First-principles data

Q: What does HSE06 hybrid DFT give for a silver-for-hafnium substitution (AgHf) in HZO (space group Pc) (polar orthorhombic phase, Hf and Zr in alternate (001) planes, charge -2, spin 1/2, about C1 symmetry, nucleus: O with 1 Hf at 2.12 Å, 2 Zr at 2.14 to 2.21 Å and 1 Ag at 2.28 Å, 2.28 Å from the atom with the most spin)?
A: The isotropic ¹⁷O hyperfine coupling a is -38.8 MHz, the axial ¹⁷O hyperfine coupling b (A∥ = a + 2b) is -15.9 MHz, the quadrupole coupling eQVzz/h of ¹⁷O is -0.85 MHz, the field-gradient asymmetry η is 0.85, the net spin on the atom (in its Voronoi cell) is 0.092 electrons and the net s spin on the atom (in its PAW sphere) is 0.005 electrons.

Task: estimate the HSE06 hybrid DFT result for C on O's site next to Zr on Al's site in α-Al2O3 (space group R-3c) (charge 0, spin 1/2, about C1 symmetry, nucleus: O with 4 Al at 1.86 to 1.97 Å, 2.63 Å from the atom with the most spin).
Answer: isotropic ¹⁷O hyperfine coupling a -23.1 MHz, axial ¹⁷O hyperfine coupling b (A∥ = a + 2b) -5.24 MHz, quadrupole coupling eQVzz/h of ¹⁷O 2.16 MHz, field-gradient asymmetry η 0.40, net spin on the atom (in its Voronoi cell) 0.034 electrons and net s spin on the atom (in its PAW sphere) 0.003 electrons